Calculated properties

With r²SCAN, we obtain for the (11-21) surface of hexagonal Sc2TaB6 [P6/mmm, no. 191] a γ_surf of 2.9 J/m2.